crystal & space group & system & functional & result \\
\hline
monoclinic ZrTaW2C4 & P21/m & (100) surface plane, t_film = 11.9 Å & GGA-PBEsol & near-Fermi-level density of states (DOS, window half-width ≈ 0.2 eV) 0.488 states/eV per atom \\
tetragonal FeCoHfSi2 & I-4m2 & - & GGA-PBEsol & enthalpy of formation -0.8 eV atom⁻¹ \\